Computed values

We ran HSE06-D3(BJ)//r2SCAN+rVV10 on the reaction O-H* + HfCl4 → O-HfCl3* + HCl at a full inhibitor layer of 2,2,6,6-tetramethyl-3,5-heptanedione (enol) (bound by Hthd + OH* → C11H19O2* + H2O; 1.4 per nm²) on amorphous SiO2 with 4.1 OH/nm² (1.45 nm² cell) (remark: not checked against measurements; a higher saddle may lie on the way; an unconfirmed saddle; one patch of a glass that a learned potential made; the reference layer relaxed to a lower form; the slab has a lower form) and found that its E_TS relative to the separated reactants is -0.44 eV, its transition-state energy relative to the adsorbed state is 0.64 eV and its ΔE_TS = E_TS(with inhibitor) − E_TS(without inhibitor), best site on each surface is 0.29 eV.
When the reaction HfCp(NMe2)3 → C11H22HfN3* + H* (by C-H scission; HfCp(NMe2)3 = (cyclopentadienyl)tris(dimethylamido)hafnium) at a full inhibitor layer of pyrrole (bound by pyrrole → C4H4N* + ½ H2; 4.0 per nm²) on Cu (111), bare (1.48 nm² cell) is calculated with optB88-vdW//r2SCAN+rVV10 (remark: not checked against measurements; an unconfirmed saddle; the inhibitors move aside, over an unknown barrier), the E_TS relative to the separated reactants is -0.05 eV, the transition-state energy relative to the adsorbed state is 1.08 eV and the ΔE_TS = E_TS(with inhibitor) − E_TS(without inhibitor), best site on each surface is 0.48 eV.
When the reaction Hf(NMe2)4 → C8H23HfN4* + H* (by C-H scission; Hf(NMe2)4 = tetrakis(dimethylamido)hafnium) at a full inhibitor layer of ethanol (bound by EtOH → C2H5O* + ½ H2; 5.9 per nm²) on Mo (110), bare (1.54 nm² cell) is calculated with rev-vdW-DF2//r2SCAN+rVV10 (remark: not checked against measurements; an unconfirmed saddle), the E_TS relative to the separated reactants is 1.27 eV, the transition-state energy relative to the adsorbed state is 1.83 eV and the ΔE_TS = E_TS(with inhibitor) − E_TS(without inhibitor), best site on each surface is 4.09 eV.
When the reaction O-H* + MoO2Cl2 → O-MoO2Cl* + HCl at a full inhibitor layer of trimethoxy(propyl)silane (bound by Si(nPr)(OMe)3 + H* → SiC5H13O2* + CH4O; 2.3 per nm²), less one molecule per cell, on hydroxylated monoclinic ZrO2(-111) with 4.5 bridging OH nm⁻² (1.33 nm² cell) is calculated with rev-vdW-DF2//r2SCAN+rVV10 (remark: not checked against measurements; an unconfirmed saddle), the E_TS relative to the separated reactants is -1.64 eV, the transition-state energy relative to the adsorbed state is 0.44 eV and the ΔE_TS = E_TS(with inhibitor) − E_TS(without inhibitor), best site on each surface is 0.07 eV.
When the reaction Hf(OtBu)4 → Hf(OtBu)3* + OtBu* (Hf(OtBu)4 = tetrakis(tert-butoxo)hafnium) at a full inhibitor layer of butanethiol (bound by BuSH → C4H9S* + ½ H2; 5.7 per nm²) on bare Ru(0001) (1.57 nm² cell) is calculated with rev-vdW-DF2//r2SCAN+rVV10 (remark: not checked against measurements; a surface atom is drawn up, over an unknown barrier; from a constrained structure, not a true saddle), the E_TS relative to the separated reactants is 9.19 eV, the transition-state energy relative to the adsorbed state is 9.84 eV and the ΔE_TS = E_TS(with inhibitor) − E_TS(without inhibitor), best site on each surface is 10.85 eV.
We ran r2SCAN+rVV10 on the reaction O-H* + HfCl4 → O-HfCl3* + HCl at a full inhibitor layer of aniline (bound by aniline + OH* → C6H6N* + H2O; 4.2 per nm²) on native copper oxide modeled as Cu2O(100) with 5.6 bridging OH nm⁻² (1.43 nm² cell) (remark: not checked against measurements) and found that its E_TS relative to the separated reactants is 1.31 eV, its transition-state energy relative to the adsorbed state is 1.82 eV, its ΔE_TS = E_TS(with inhibitor) − E_TS(without inhibitor), best site on each surface is 2.24 eV, its ΔE_rxn (separated reactants → adsorbed products) is 1.16 eV and its overall reaction energy, separated reactants to separated products is 0.87 eV.
When the reaction [C4H3S]* + Ru(EtCp)2 → EtCp* + [C4H3S]Ru(EtCp)* (Ru(EtCp)2 = bis(ethylcyclopentadienyl)ruthenium) at a full inhibitor layer of thiophene (bound by thiophene → C4H3S* + ½ H2; 3.9 per nm²), less one molecule per cell, on TiN(100) (clean surface) (1.78 nm² cell) is calculated with rev-vdW-DF2//r2SCAN+rVV10 (remark: not checked against measurements; from a constrained structure, not a true saddle), the E_TS relative to the separated reactants is 2.85 eV and the transition-state energy relative to the adsorbed state is 3.85 eV.
When the reaction PCl3 → PCl2* + Cl* on amorphous Al2O3 with 7.2 OH per nm² (1.11 nm² cell) is calculated with HSE06-D3(BJ)//r2SCAN+rVV10 (remark: r2SCAN+rVV10 missed its lab check on barriers; a lower path may exist; one patch of a glass that a learned potential made; the slab has a lower form), the E_TS relative to the separated reactants is 0.34 eV.